Calculated properties

| Crystal | System | Theory | Remark | Result |
|---|---|---|---|---|
| amorphous SiO₂ surface with an OH density of 4.1 nm⁻² | reaction O-H* + AlCl3 → O-AlCl2* + HCl at a full inhibitor layer of (dimethylamino)trimethylsilane (bound by SiMe3(NMe2) + H* → SiC3H9* + C2H7N; 2.8 per nm²), less one molecule per cell,, supercell area of 1.45 nm² | HSE06-D3(BJ)//r²SCAN+rVV10 | not checked against measurements; one patch of a glass that a learned potential made; the slab has a lower form | transition-state energy referenced to the reactants at infinite separation -0.81 eV; ΔE‡ (from the adsorbed state) 0.72 eV; shift of the transition-state energy by the inhibitor, inhibited less uninhibited surface, each at its best site 0.33 eV; reaction energy from the separated reactants to the adsorbed products -1.34 eV; energy of the separated products relative to the separated reactants -0.95 eV |
| clean Ru(0001) | reaction HfCp(NMe2)3 → Hf(C5H5)(NMe2)2* + NMe2* (HfCp(NMe2)3 = (cyclopentadienyl)tris(dimethylamido)hafnium) at a full inhibitor layer of butanoic acid (bound by nPrCOOH → C4H7O2* + ½ H2; 6.3 per nm²), supercell area of 1.57 nm² | r²SCAN+rVV10 | not checked against measurements; a surface atom is drawn up, over an unknown barrier; an inhibitor lifts off the surface, over an unknown barrier; from a constrained structure, not a true saddle; includes a rearrangement of the surface; its electronic state is in doubt; the inhibitors move aside, over an unknown barrier | transition-state energy referenced to the reactants at infinite separation 6.01 eV; ΔE‡ (from the adsorbed state) 6.63 eV; shift of the transition-state energy by the inhibitor, inhibited less uninhibited surface, each at its best site 8.49 eV |